Computed values

We ran PBEsol ΔSCF on r2SCAN+rVV10 geometries on a surface Hf atom (bonded to 6 O, and to O of the adsorbate; 1.8 Å below the adsorbate-free surface's top heavy atom; one of 2 alike) beside the adsorbed product of the step OH* + CF3COOH → O2CCF3* + H2O on surface-hydroxylated m-HfO2(-111) (2.3 OH_t and 2.3 OH_br per nm²) (adsorbed at an areal density of 0.76/nm²) (remark: its lab check passed, but had no case like this; the product may have lower forms; less sure for a transition metal in a compound) and found that its ΔBE(Hf 4f7/2) vs. the substrate peak is 0.11 eV.